Li2B in Cmcm; r2SCAN, from the optical spectrum; free-carrier plasma frequency ωp: 4.74 eV
LiSc2O3 in Immm; r2SCAN, from the optical spectrum; free-carrier plasma frequency ωp: 4.32 eV
CaCuSi in P-6m2; r2SCAN, from the optical spectrum; free-carrier plasma frequency ωp: 5.33 eV
LaPtP in P6_3/mmc, wavelength: 633, thickness: 10; r2SCAN, from the optical spectrum; free-carrier plasma frequency ωp: 2.72 eV
ScNi2Zn in Fm-3m; r2SCAN, from the optical spectrum; free-carrier plasma frequency ωp: 6.16 eV
RuBr2F in Immm; r2SCAN+rVV10, from the optical spectrum; free-carrier plasma frequency ωp: 1.79 eV
NiSiTe in F-43m; r2SCAN, from the optical spectrum; free-carrier plasma frequency ωp: 1.63 eV
MoTc3Al2B4 in Amm2, wavelength: 633, thickness: 10; r2SCAN, from the optical spectrum; free-carrier plasma frequency ωp: 3.14 eV
Nb8Pd in Fmmm, wavelength: 633, thickness: 10; r2SCAN+rVV10, from the optical spectrum; free-carrier plasma frequency ωp: 6.40 eV
CaAlSi in I4_1md; r2SCAN, from the optical spectrum; free-carrier plasma frequency ωp: 3.98 eV
LiCo2As2 in I4/mmm; r2SCAN, from the optical spectrum; free-carrier plasma frequency ωp: 3.49 eV
Lu2NiPd in P4/mmm, wavelength: 633, thickness: 10; r2SCAN, from the optical spectrum; free-carrier plasma frequency ωp: 6.39 eV
Mg2RuZn in Fm-3m; r2SCAN, from the optical spectrum; free-carrier plasma frequency ωp: 5.42 eV
TiSeCl in Pmmn; r2SCAN, from the optical spectrum; free-carrier plasma frequency ωp: 3.37 eV
HfTe4 in P4/nmm; r2SCAN, from the optical spectrum; free-carrier plasma frequency ωp: 5.65 eV
RbScI3 in P6_3/mmc; r2SCAN+rVV10, from the optical spectrum; free-carrier plasma frequency ωp: 1.73 eV
Mg2GaB2 in P6_3/mmc, wavelength: 830, thickness: 10; r2SCAN, from the optical spectrum; free-carrier plasma frequency ωp: 6.32 eV
NiZnSb in F-43m; r2SCAN, from the optical spectrum; free-carrier plasma frequency ωp: 6.77 eV
Mg2AuAl3 in Cmcm; r2SCAN, from the optical spectrum; free-carrier plasma frequency ωp: 6.00 eV
Y2PdPt in Fm-3m; r2SCAN, from the optical spectrum; free-carrier plasma frequency ωp: 6.05 eV
LiZr3C2O2 in R-3m, wavelength: 633, thickness: 10; r2SCAN, from the optical spectrum; free-carrier plasma frequency ωp: 4.06 eV
Bi2SnTe2 in I4/mmm; r2SCAN, from the optical spectrum; free-carrier plasma frequency ωp: 5.68 eV
GaSi2N2 in P-3m1; r2SCAN+rVV10, from the optical spectrum; free-carrier plasma frequency ωp: 5.68 eV
SrCdSbP in P4/nmm; r2SCAN+rVV10, from the optical spectrum; free-carrier plasma frequency ωp: 4.48 eV